First-principles data

We ran r²SCAN on cubic perovskite SrCoO₃ [Pm3̄m, cubic] and found that its heat of formation is -1.94 eV atom⁻¹.
We ran r²SCAN on Al1 F1 O1 [Pnma, orthorhombic] and found that its heat of formation is -3.52 eV atom⁻¹.
We ran r2SCAN+rVV10 on Ba4 O1 P2 [Cmce, orthorhombic] and found that its heat of formation is -1.72 eV atom⁻¹.
We ran r²SCAN on Ti6AlSn [P-6m2] and found that its heat of formation is -0.30 eV atom⁻¹.
We ran r²SCAN on Ge7 Re3 [Cmcm, orthorhombic] and found that its heat of formation is 0.03 eV atom⁻¹.
When Ca2AlTaO6 [P21/c] is calculated with r²SCAN, the heat of formation is -3.37 eV atom⁻¹.
We ran r²SCAN on Pd1 Pt2 Sc4 [R3̄m, rhombohedral] and found that its heat of formation is -1.08 eV atom⁻¹.
When V3C [Cmcm] is calculated with r²SCAN, the heat of formation is -0.40 eV atom⁻¹.